First-principles data

At the MEAM (force field) level, rhombohedral NiFe in R-3m shows an energy relative to the P-6m2 structure of 1.41 meV/atom.

According to PET-OMAD-S+D3(BJ) (machine-learned potential), BaHI in P4/nmm (+2.25% shear strain between [100] and [001]) has an energy relative to the unstrained cell of 0.829 meV/atom and a shear stress of 0.456 GPa.

At the GGA-PBEsol level, fluorite-type CoSi2 shows a density of states within about 0.2 eV of the Fermi level of 0.348 states/eV per atom and a mean Fermi velocity of 7.451 10⁵ m/s.

According to GGA-PBEsol, rhombohedral In2GaAlO6 in R3 (+1% biaxial strain in the (11-20) plane) has a calculated smallest direct gap of 2.140 eV.

At the PET-MAD-S 1.6 (machine-learned potential) level, cubic Cs2PdAuF6 in Fm-3m shows an elastic constant C11 of -278.1 GPa, an elastic constant C12 of 227.6 GPa and an elastic constant C44 of 15.82 GPa.

At the PBE+D3(BJ) level, WTiS2Te2 in P-6m2 (at 6 GPa) shows a volume of 18.8 Å³ per atom.

According to PET-OMat-S (machine-learned potential), tetragonal Cu2MnSnTe4 in I-42m has a volume of 29.7 Å³ per atom.

According to optB86b-vdW+U, monoclinic TiGe3O8 in C2/m (on the lattice of SnGe3O8) has an electron effective mass of 0.31 electron masses.

According to MACE-MPA-0 (machine-learned potential), hexagonal AlB2 in P6/mmm (-3% biaxial strain in the (0001) plane) has an energy relative to the unstrained cell of 27.14 meV/atom and a mean in-plane stress, positive in tension of -18.57 GPa.

According to GGA-PBEsol, orthorhombic FeNiH4 in Cmmm has a formation energy of 0.04 eV per atom.

At the GGA-PBE level, orthorhombic VO2 in Pmc21 (+3% biaxial strain in the (001) plane) (remark: not the ground state) shows a lattice constant a of 3.076 Å, a lattice constant b of 4.541 Å, a lattice constant c of 9.614 Å, a density of 4.102 g/cm³, a mean distance to the nearest neighbour of 1.841 Å and a shortest distance from V to its first shell of neighbours of 1.790 Å. As measured, unstrained VO2 (P21/c) has a density of 4.68 g/cm³.

According to GGA-PBEsol, orthorhombic YNbO4 in Cmmm (at 1.5 GPa) has a hole mass (harmonic mean over directions) of 2.258 m_e.

At the MACE-MPA-0 (machine-learned potential) level, ZrVN2 in R-3m (remark: without LO-TO splitting) shows a highest zone-center phonon of 453 cm⁻¹.

At the r²SCAN+D4 level, wurtzite InAs in P63mc (-4.5% biaxial strain in the (0001) plane) shows an energy relative to the unstrained cell of 49.79 meV/atom and a mean in-plane stress, positive in tension of -6.605 GPa.

At the GGA-PBEsol level, orthorhombic Mn2OTe in Pmm2 (on the lattice of Mn2OSe) shows a mean distance to the nearest neighbour of 2.068 Å and a mean distance from the Te site to its 4 nearest neighbours of 2.596 Å.

According to GGA-PBE, monoclinic BaAl2TiO6 in P21/m has a hole mass (harmonic mean over directions) of 1.443 m_e.

At the GGA-PBEsol level, hexagonal GdCo3B2 in P6/mmm (-3% uniaxial strain along [0001]) shows a magnetic moment of 1.16 μB per atom. Experiment gives unstrained GdCo3B2 (P6/mmm) a saturation moment per atom of 1.08 μB.

According to SevenNet-l3i5+D3(BJ) (machine-learned potential), 3R-WS2 in R3m has a bulk modulus of 64 GPa. When WS2 (P63/mmc) is measured, the bulk modulus is 61 GPa.

According to PBE+D3(BJ), rhombohedral NbSTe in R3m has a density of states within about 0.2 eV of the Fermi level of 0.828 states/eV per atom and a mean Fermi velocity of 3.279 10⁵ m/s.

According to GGA-PBEsol, rhombohedral Li2NbBiO6 in R-3 (+2.25% biaxial strain in the (0001) plane) has a calculated band gap of 1.20 eV.

According to GGA-PBE, an isolated sheet of MoSSe (+0.8% uniaxial strain in its plane, at right angles to a shortest lattice vector) has an energy relative to the unstrained cell of 0.614 meV/atom and a uniaxial stress, positive in tension of 0.879 N/m.

According to optB88-vdW, monoclinic TiSiO4 in P2 (at 5 GPa) has a volume of 13.1 Å³ per atom.

At the GGA-PBEsol level, HfZrO4 in P-4m2 (+0.8% biaxial strain in the (110) plane) shows a volume of 11.1 Å³ per atom.

According to r²SCAN, orthorhombic Nb2MoN3 in Immm (remark: doubtful: it includes the strain energy of another functional's geometry) has a formation energy of -0.79 eV per atom.